DFT results

(010)-oriented Co$_3$PdNi surface [Cmcm, no. 63], 11.2 Å thick; LDA; work function 4.86 eV
(10-10)-oriented Zr$_6$Al$_2$P surface [P-62m, no. 189], 19.5 Å thick; PBEsol; work function 3.81 eV